Crystal & Symmetry & Functional & Result \\
\hline
CaRh2Ge2 & I4/mmm & r2SCAN meta-GGA & ħω_p 4.40 eV; square root of the mean-square Fermi velocity 7.00 ×10⁵ m/s; electrical resistivity times electron MFP 18.4 ×10⁻¹⁶ Ω m²; minimum plasma frequency 3.86 eV; maximum plasma frequency 5.31 eV; ρ$_{0λ}$ along the best axis 14.3 ×10⁻¹⁶ Ω m² \\
SrCa$_{7}$Mn$_{7}$CrO$_{21}$ & P1 & HSE06 hybrid DFT & largest magnitude of the magnetisation integrated over one Mn-centred atomic sphere 3.36 μB; largest magnitude of the magnetisation integrated over one Cr-centred atomic sphere 1.54 μB \\
Ni$_{7}$ZnP$_{2}$ & I4/mmm & r2SCAN meta-GGA & mean atomic volume 11 Å³/atom \\
Sm$_{3}$Pt$_{7}$Sb$_{4}$ & C2/m & r2SCAN meta-GGA & L* value 75; CIELAB a* 1; CIE 1976 b* coordinate -1; chroma C* 2 \\
YbAg$_{2}$ & I4/mmm & r2SCAN meta-GGA & L* value 79; CIELAB a* 8; CIE 1976 b* coordinate 8; chroma C* 12 \\
RbNaAl$_{2}$Br$_{8}$ & R$\bar{3}$ & r2SCAN+rVV10 & basal-plane hole effective mass 11 m₀; effective hole mass along the crystallographic c axis 6.5 m₀ \\
Na$_{3}$AgO$_{2}$ & Ibam & r2SCAN shifted to the HSE06 gap & n (E ∥ a, λ = 589 nm) 2.01; b-axis refractive index at 589 nm 1.99; refractive index n$_{c}$ at 589 nm 2.04 \\
RhPtCu2 & C2/m & r2SCAN meta-GGA & ⟨V$_{Bader}$⟩(Rh) 14.4 Å^3; ⟨V$_{Bader}$⟩(Pt) 16.6 Å^3; ⟨V$_{Bader}$⟩(Cu) 10.9 Å^3 \\
RbY3F10 & Fm-3m & r2SCAN meta-GGA & ⟨V$_{Bader}$⟩(Rb) 23.1 Å^3; ⟨V$_{Bader}$⟩(Y) 11.7 Å^3; ⟨V$_{Bader}$⟩(F) 13.6 Å^3 \\
MgIrPt$_{2}$ & Cmmm & r2SCAN meta-GGA & resistivity–mean free path product along the worst axis 9.04 ×10⁻¹⁶ Ω m² \\
Ce$_{6}$CdSi$_{2}$S$_{14}$ & P3 & HSE06 hybrid DFT & calculated band gap 2.7 eV \\
Pu$_{2}$HCl$_{8}$ & P$\bar{1}$ & r2SCAN+U & mean atomic volume 27 Å³/atom \\